BaRh2Zn (space group C2/m, No. 12) by LDA -> density of states N(E) averaged over approximately EF ± 0.4 eV 0.800 states/eV per atom